Computed values

PtPdI4 (#15) by r2SCAN+rVV10 => density 7.03 g/cm³, cohesive energy 2.92 eV/atom